Calculated properties

Formula & System & Functional & Remark & Result \\
\hline
Rh(CH2CHCH2)(CO)2(a) → Rh(CH2CHCH)(CO)2(a) + H(a) on the Rh(211) surface with a preadsorbed hydrogen density of 11.2 atoms/nm² & slab cell with a surface area of 1.07 nm² & optB88-vdW//rev-vdW-DF2 & the same calculation in rev-vdW-DF2 missed its lab check on clean surfaces' barriers; the layer rearranges into a higher form than its reference, and a lower one may exist & energy barrier for the surface reaction from the adsorbed initial state 0.64 eV; transition-state energy relative to the gas-phase reactant -2.48 eV \\
elementary step MoO2Cl2* → MoOCl2* + O* on Al-covered Mo(321) with 5.4 preadsorbed Al atoms per nm² & slab cell with a surface area of 1.11 nm² & rev-vdW-DF2 & this method missed its lab check on clean surfaces' barriers; it may split as it lands & energy barrier for the surface reaction from the adsorbed initial state 0.43 eV \\
elementary step N2H4* → NH2NH* + H* on Cl-covered Ir(111) with 7.8 preadsorbed Cl atoms per nm² & slab cell with a surface area of 1.03 nm² & RPBE//rev-vdW-DF2 & the layer rearranges into a higher form than its reference, and a lower one may exist; the barrier may be too high, as the path starts above the reactants' lowest state; the search may have missed a lower arrangement of the layer & energy barrier for the surface reaction from the adsorbed initial state 1.76 eV \\
reaction Ru(tmm)(CO)3* → Ru(CO)3* + tmm* on Ru(0001) precovered with 7.5 CO per nm² & 1.59 nm² cell, tmm: trimethylenemethane & optB88-vdW//rev-vdW-DF2 & the same calculation in rev-vdW-DF2 missed its lab check on clean surfaces' barriers; a lower path may have been missed; only an estimate, as no saddle converged & energy barrier for the surface reaction from the adsorbed initial state 1.08 eV; transition-state energy relative to the gas-phase reactant -1.25 eV \\